Si(100) 2×1 with both atoms of every dimer bearing one F, etch step (*O)2(*SiF)SiF + F(g) → (*O)(*SiF)SiF2 + *O• (F• breaking the Si-O back bond, from the Si side; O inserted in two of its back bonds), 1.18 nm² cell
functional: HSE06-D3(BJ)//r2SCAN+rVV10 with a ωB97M-V cluster correction
remark: r2SCAN+rVV10 missed its lab check on barriers; a barrierless path may exist; its electronic state is in doubt; semilocal DFT tends to lower or remove radicals' barriers; the saddle covers only a later part of the step
relative energy of the transition state, with the separated reactants as zero: -2.69 eV